Crystal & Space group & System & Functional & Trap depth of the deepest defect level, relative to the nearest band edge [eV] \\
\hline
monoclinic BiSb7Te12 & C2/m & interstitial N (N_{i}) & r2SCAN+rVV10, against HSE06's band edges & 0.12 \\